Calculated properties

* ZrFe4Pt [F-43m]: r2SCAN+SOC μ_orb of Zr (spins ∥ a) -0.030 μ_B, μ_orb of Fe (spins ∥ a) 0.056 μ_B, μ_orb of Pt (spins ∥ a) 0.117 μ_B